First-principles data

Within DFT-PBE, Ge$_2$O$_8$SiSn (#71) is found to have a formation energy from the elements of -1.78 eV atom⁻¹.

Within r2SCAN+rVV10, MoS$_8$TaW$_2$ (#25) is found to have a formation energy from the elements of -1.06 eV atom⁻¹.

Within DFT-r2SCAN, HfO$_6$Pb$_2$Ti (#99) (remark: doubtful: it includes the strain energy of another functional's geometry) is found to have a formation energy from the elements of -2.74 eV atom⁻¹.

Within DFT-r2SCAN, GaGe$_3$ (#225) is found to have a formation energy from the elements of 0.49 eV atom⁻¹.

Within LAK, Ba2SnPbO6 (P4/mmm) (remark: doubtful: it includes the strain energy of another functional's geometry) is found to have a formation energy from the elements of -2.25 eV atom⁻¹.

ordered ReSe₀.₂₅Te₁.₇₅ (P3m1, No. 156) was studied in DFT (LDA), where its formation energy from the elements equals 0.30 eV atom⁻¹.

AlAsGaN (#160) was studied in PET-MAD-S 1.6 (machine-learned potential), where its formation energy from the elements equals -0.22 eV atom⁻¹.

FeMn$_9$O$_{16}$V$_2$ (#12) was studied in PBE+U, where its formation energy from the elements equals -2.12 eV atom⁻¹.